## AlCl3 adsorbed on Si-CH3-terminated a-SiO2 (4.1 Si-CH3 nm⁻²), molecularly adsorbed at 0.69 per nm²
CCSD(T)-corrected RPA+rSE//r2SCAN+rVV10 results
remark: not checked against measurements; one small patch, and a learned potential made the glass; counts from the monomer, though the vapour can be largely dimers
binding energy to the surface (negative if bound): -1.26 eV